When V₂ZrS₅Te (space group P3m1) (in the V₂MoS₅Te lattice) is calculated with r2SCAN+D3(BJ) (remark: without LO-TO splitting), the highest zone-center phonon frequency is 437 cm⁻¹.

We ran HSE on MgLaZnIn₂ (space group I4mm) (remark: without LO-TO splitting) and found that its highest zone-center phonon frequency is 309 cm⁻¹.

We ran r²SCAN on NiAuBi₃ (space group P2₁/m) (+6.75% shear, axes [010] and [001]) (remark: without LO-TO splitting) and found that its highest zone-center phonon frequency is 205 cm⁻¹.

When TaPd₂ (space group Cmcm) (biaxially strained by +1.6% in the (001) plane) is calculated with GGA-PBEsol (remark: without LO-TO splitting), the highest zone-center phonon frequency is 204 cm⁻¹.

We ran GGA-PBEsol on GaAl2N3 (space group P4/nmm) (-2.4% biaxial strain in the (110) plane) (remark: without LO-TO splitting) and found that its highest zone-center phonon frequency is 844 cm⁻¹.

When RbTlS₂ (space group P6̄m2) is calculated with GGA-PBEsol (remark: without LO-TO splitting), the highest zone-center phonon frequency is 486 cm⁻¹.

We ran GGA-PBEsol on Na2Fe2OS2 (space group I4/mmm) (remark: without LO-TO splitting) and found that its highest zone-center phonon frequency is 547 cm⁻¹.

When La₂CSe (space group P6₃/mmc) is calculated with GGA-PBEsol (remark: without LO-TO splitting), the highest zone-center phonon frequency is 439 cm⁻¹.